Calculated properties

* bare ruthenium(0001) versus amorphous Al₂O₃, OH coverage 7.2 nm⁻², initial uptake of bis(ethylcyclopentadienyl)ruthenium after the inhibitor bis(dimethylamino)dimethylsilane (100 Pa; a full layer wherever it stays), P_prec = 10 Pa: transition-state theory on optB88-vdW//r2SCAN+rVV10 (no better than guessing on published processes) (remark: r2SCAN+rVV10 missed its lab check on sticking probabilities; first steps on ideal surfaces, not a film's selectivity; one patch of a glass that a learned potential made; the slab has a lower form; this approach missed its lab check on selectivity; uptake on Ru(0001) is rough) log10 of the ratio of the uptake rate on Ru(0001) to that on Al₂O₃ at 150 °C 30.4